Calculated properties

r2SCAN predicts that the recoil ejection of SiBr3 from the surface of initially bare Si(100), with buckled dimers (p(2×2)), then modified (added Br: 13.5 per nm²) (kick along the outward normal to the group SiBr3 as a whole, which has 1 Si-Si bond to the surface and whose Si lies 2.04 Å below the highest atom, 1.18 nm² cell at 0 K) has a length of its Si-Si bond to the surface (before the kick) of 2.40 Å, a ⟨d(Si-Br)⟩ within the group before the kick of 2.21 Å and a net Bader (AIM) charge on the group in the pre-recoil state of -0.02 e.